First-principles data

intermetallic AuCuSn2 (#58)
functional: PET-OMat-S (machine-learned potential)
GH: 34.41 GPa
modulus of elasticity (Hill average): 89.55 GPa

ordered W0.5Mo0.5S1.75Te0.25 (#156), substitutional As on the S site (As_S) (site 5 of 7), 1 in 21
functional: optB88-vdW
calculated energy gap between occupied and unoccupied states: 0.000 eV

tetragonal SiS2, (110) surface, 10.0 Å film
functional: PBE+D3(BJ)
VBM depth below vacuum: 6.73 eV

Si, (001) surface, 4.1 Å film, hydrogen-capped
functional: DFT (PBE)
excess energy per unit surface area vs. the bulk and free H2 molecules: 0.463 J/m²

ordered Ga0.6Al0.4As0.4P0.6 (#8)
functional: PBE+D3(BJ)
hole effective mass mh* harmonically averaged over directions: 0.224 m_0
energy of mixing ΔE_mix (reference states: Ga3Al2P5 and Ga3Al2As5, both in space group Cm): 11.80 meV atom⁻¹

ordered Sb2Se1.5Te1.5 (#6), two-dimensional crystal, 2 layers
functional: PBE+D3(BJ)
remark: doubtful
VBM depth below vacuum: 4.52 eV

ordered AlP0.75As0.25 (#24)
functional: r2SCAN+D3(BJ)
calculated band gap Eg: 1.87 eV

Al4B2O (#8)
functional: MACE-MPA-0 (machine-learned potential)
GH: 28.87 GPa
modulus of elasticity (Hill average): 77.04 GPa
highest zone-center phonon frequency of the computed cell: 770.1 1/cm
energy of mixing ΔE_mix (reference states: B6O and Al6O, both in space group R-3m): 175.6 meV atom⁻¹
Poisson's ratio νH in the Hill approximation: 0.334
longitudinal sound velocity vl (polycrystalline): 7.023 km/s

ordered HfSe0.25S0.75Te, two-dimensional crystal
functional: hybrid DFT (HSE06)
remark: doubtful
electron affinity χ: 4.60 eV

PbMgO2 (lead magnesium oxide) (#129), (100) surface, 9.6 Å film
functional: DFT (PBE)
average distance from each atom to its closest neighbor: 2.103 Å
film thickness measured between the outermost atomic centers: 9.099 Å
shortest interatomic distance: 1.893 Å

ordered AlAs0.5Sb0.5 (#21), neutral Al vacancy defect (v_Al) (site 1 of 2), 24-atom cell
functional: DFT (PBEsol)
mean outward displacement of first-shell atoms from the defect site: -0.252 Å
maximum host-atom displacement Δr_max: 0.550 Å

antimonselite (Sb2Se3), two-dimensional crystal, 1 layer
functional: rVV10
average distance from each atom to its closest neighbor: 2.751 Å
geometric thickness (center to center of the outermost atoms): 6.328 Å
a-axis length: 4.074 Å
b lattice parameter: 10.06 Å